Computed values

## a Si dangling bond (backed by three C) with added O near the interface of SiO2 on the polar faces of 4H-SiC (model 3), 0.7 Å into the 4H-SiC from interface 1, the Si face, (0001), of 4H-SiC against SiO2
TASK results
remark: one site in one model; a lower structure may be missing; the same calculation in HSE06 missed its lab check
thermodynamic transition level ε(0/-1) relative to the 4H-SiC valence band maximum: 0.23 eV

## cubic SrTiO3 in Pm-3m, K on Ti's site
r2SCAN with HSE06 band edges results
remark: the host's gap is unsure; the carriers probably lie mostly on the host's atoms
(-1/-3) thermodynamic transition level above the valence band edge: 1.34 eV
(-1/-3) thermodynamic transition level below the conduction band edge: 1.99 eV

## the reaction SiH4* → SiH3* + H* on Ni-terminated δ-Ni2Si(100) (axes b < a < c) precovered with 13.4 Si per nm², 1.05 nm² cell
r2SCAN+rVV10//rev-vdW-DF2 results
remark: not checked against measurements; the surface itself rearranges
reaction energy with each species adsorbed separately: -1.83 eV

## bcc W Σ9 (114)[1-10] symmetrical tilt grain boundary containing Cu, substitutional (W replaced), solute loading 4.69 atoms per nm²
PBEsol + Landauer transport results
remark: the same calculation in r2SCAN missed its lab check on pure metals' clean boundaries; the functionals differ widely on the added resistance; may not be converged
excess specific resistance relative to the clean boundary: 0.36 fΩ m²
AR: 1.58 fΩ m²
average probability of electron reflection: 60.1 %
specific Landauer conductance (per unit area): 0.3791 ×10¹⁵ S/m²

## interphase-boundary diffusion of Cl along coincidence-matched Rh(111)/N-terminated WC-prototype TaN(0001), near-coincidence 16:13 cell, rotated through 13.9°, TaN layer under 1.5% and 1.5% in-plane strain
RPBE results
remark: the same calculation in r2SCAN missed its lab check; an idealized interface
energy of substitutional Cl relative to the lowest-energy Cl configuration there: 0.23 eV
excess energy of the Cl_Rh–V_Rh defect complex over the most favorable Cl state there: 0.00 eV

## HfO2, recoiling O atom, monoclinic baddeleyite structure, axes a < b < c, β = 99°, bonded to 3 Hf, 192-atom cell at 0 K, kicked about 3° off [-100], 59° from pointing at a bonded neighbour, on a line that passes 1.0 Å from the Hf atom 3.4 Å ahead, one trajectory after a recoil of 42.8 eV
RPBE on r2SCAN geometries results
remark: not checked against measurements; the pseudopotentials are a few % off in the closest collision
excess potential energy ΔE<sub>pot</sub> over the pristine lattice at the trajectory's highest-energy snapshot: 33.76 eV

## Ga-Zn-O in the amorphous phase (Ga:Zn at. ratio 1:5), O atom (bonded to 2 Ga and 1 Zn at 1.81 to 1.95 Å), no defects, quench #6
r2SCAN with semicore states results
remark: such values missed their lab check; a learned potential made the glass
¹⁷O NMR quadrupolar coupling parameter C_Q: 5.28 MHz

## amorphous Ga-Zn oxide (Ga:Zn = 5:1), O atom (bonded to 3 Ga and 1 Zn; 3.50 Å from the defect) at interstitial H (charge +1; as a hydroxyl; nearest metals Ga at 2.4 Å, Ga at 2.4 Å, Ga at 2.6 Å, Zn at 2.7 Å and Zn at 3.1 Å)
HSE06 on r2SCAN geometries results
remark: such values missed their lab check; a learned potential made the glass
¹⁷O NMR quadrupolar coupling parameter C_Q: 4.11 MHz

## defect complex of N_O and H near the interface of amorphous HfO<sub>2</sub> on amorphous In<sub>2</sub>O<sub>3</sub>, 0.6 Å into the a-In<sub>2</sub>O<sub>3</sub> from interface 1
HSE06 results
remark: one site in one model; includes a wider rearrangement of the stack; a lower state of another sort isn't counted; not checked against measurements
E<sub>b</sub>(H) referenced to H interstitial 4.9 Å inside a-In<sub>2</sub>O<sub>3</sub>, bound > 0, E<sub>F</sub> = E<sub>C</sub> of a-In<sub>2</sub>O<sub>3</sub>: -0.12 eV

## bare Ge(100) p(2×2) surface with tilted dimers, F atom (in F4W; bonded to W; F-W 1.93 Å; one of 2 alike) of the adsorbed product of the step WF5* → WF4* + F* (earlier: WF6 dissociates at its bond to F), adsorbed at a surface density of 0.78 × 10¹⁴ per cm²
r2SCAN+rVV10 results
remark: the product may have lower forms
vertical distance above the highest heavy atom of the adsorbate-free surface: 0.3 angstrom

## bare Si(111), with adatoms and rest atoms (2×2), O atom (in C2H4O2; bonded to C, and to Si of the surface) of reacted acetic acid (inserted into a surface Si-Si bond), coverage 0.65 per nm²
PBEsol ΔSCF on r2SCAN+rVV10 geometries results
remark: not checked against measurements; the real surface's full reconstruction is left out; other products may be lower
ΔBE(O 1s) vs. O bonded to C in AcOH(g): -1.99 eV

## interstitial H in amorphous In-W-Zn oxide (In:W:Zn = 3:1:2), 155-atom sample no. 1
HSE06 results
remark: a learned potential made the glass; the activation energy is too high, to judge by measurements on In-Ga-Zn oxides
minimax barrier for long-range diffusion starting at the lowest-energy site, charge state +1: 1.09 eV

## aqueous reaction with reactants H<sub>2</sub>O and GeF(OH)(GeH<sub>3</sub>)<sub>2</sub> and products GeH<sub>4</sub> and GeF(OH)<sub>2</sub>(GeH<sub>3</sub>), undissociated species, c = 1 mol/L, pure H2O as implicit solvent only
DLPNO-CCSD(T)/CBS//B3LYP-D4 plus ωB97M-V/SMD solvation results
remark: checked against only a few measurements
ΔG of reaction (25 °C): -19.8 kJ/mol

## reaction Rh(C2H4)2(acac)* → Rh(C2H4)(acac)* + C2H4* on Rh(211) precovered with 11.2 H per nm², 1.78 nm² cell, acac: acetylacetonate
RPBE//rev-vdW-DF2 results
remark: DFT didn't follow the whole path; the reactant is unbound in this method, so this means little
forward activation barrier from the adsorbed reactant: 0.24 eV

## LaCl3(10-10), reaction LaI2* + Cl* + HI(g) → LaI3* + HCl(g) at a top La atom (originally bonded to 8 Cl), 1.96 nm² cell
RPBE//r2SCAN+rVV10 results
remark: not checked against measurements; a state may be metastable
reaction energy of the ligand's uptake: 0.31 eV

## iodine loss from adsorbed SiH<sub>2</sub>I<sub>2</sub> (SiH<sub>2</sub>I<sub>2</sub>* → SiH<sub>2</sub>I* + I*) on the Si-terminated C54-TiSi<sub>2</sub>(111) slab carrying 3.7 preadsorbed N(CH<sub>3</sub>)<sub>2</sub>/nm², supercell area of 1.36 nm²
harmonic transition-state theory on optB88-vdW//rev-vdW-DF2 results
remark: the same calculation in rev-vdW-DF2 missed its lab check on clean surfaces' barriers; the layer rearranges into a higher form than its reference, and a lower one may exist
log10 of the reverse rate constant in s⁻¹ at 300 °C, per site at unit coverages: 3.3